First-principles data

Compound & Symmetry & Functional & Remark & Net magnetic moment [μB per atom] \\
\hline
Tl2SrTe2 & P-3m1 & DFT-r2SCAN & - & 0.00 \\
F1 La1 O3 Ti1 & Cmc2₁, No. 36 & DFT-r2SCAN & - & 0.00 \\
Ca1 Cu2 Te2 & P3̄m1, No. 164 & DFT-r2SCAN & - & 0.00 \\
H4 Li4 Pd1 & P4/mmm, No. 123 & DFT-r2SCAN & - & 0.00 \\
tungsten ditelluride & R3m, No. 160 & HSE06+D3 & - & 0.00 \\
K1 Na1 O3 Pb2 & P1, No. 1 & DFT-r2SCAN & - & 0.00 \\
As1 Ca1 & P6̄2m, No. 189 & DFT-PBEsol & - & 0.00 \\
Ge5 Pt4 Zn3 & P4̄3m, No. 215 & DFT-r2SCAN & - & 0.00 \\
cesium tin fluoride & R3m, No. 160 & rev-vdW-DF2 & - & 0.00 \\
Ti3Mo2Cd & P-3m1 & DFT-r2SCAN & - & 0.00 \\
In1 O3 Ti1 & P3̄1m, No. 162 & DFT-HSE06 & - & 0.00 \\
C2 O6 Y2 & C2/m, No. 12 & DFT-r2SCAN & - & 0.00 \\
K2HfTe3 & P63/mcm & r²SCAN+rVV10 & - & 0.00 \\
Ca1 H6 Ir1 & R3m, No. 160 & DFT-r2SCAN & the magnetic order is undecided & 0.12 \\
F6 Mg2 Na1 Rb1 & I4mm, No. 107 & DFT-PBEsol & - & 0.00 \\
Li6 O7 Zr2 & C2/c, No. 15 & DFT-r2SCAN & - & 0.00 \\
Ti2Tc & I4/mmm & DFT-r2SCAN & - & 0.41 \\
Bi1 Br4 Ga1 & C2/m, No. 12 & r²SCAN+D4 & - & 0.00 \\
As2 I1 Li1 O3 & P321, No. 150 & r²SCAN+rVV10 & - & 0.00 \\
Bi(CO₃)(OH) & P2₁2₁2₁, No. 19 & DFT-HSE06 & - & 0.00 \\
LaNiP & P-6m2 & DFT-r2SCAN & - & 0.00 \\
Ag1 Cl6 Cs2 Y1 & Fm3̄m, No. 225 & DFT-PBEsol & - & 0.00 \\
Ge1 Ni1 Sr6 & P3m1, No. 156 & DFT-r2SCAN & - & 0.06 \\
Cu1 I3 & Cm, No. 8 & r²SCAN+rVV10 & - & 0.00 \\